Task: estimate the r2SCAN meta-GGA result for YCo2Ga3 (space group Cmcm).
Answer: highest magnetic moment on any atom 0.88 Bohr magnetons, saturation magnetization 0.00 T, modulus of the electron spin polarization P(EF) 0.00 % and magnetic energy difference ΔE = E_other − EFM (lowest-energy other order) -15 meV per magnetic atom

Task: estimate the r2SCAN meta-GGA result for pseudobrookite-type Ti3O5.
Answer: highest magnetic moment on any atom 0.52 Bohr magnetons, saturation magnetization 0.25 T, modulus of the electron spin polarization P(EF) 100 % and magnetic energy difference ΔE = E_other − EFM (lowest-energy other order) 5 meV per magnetic atom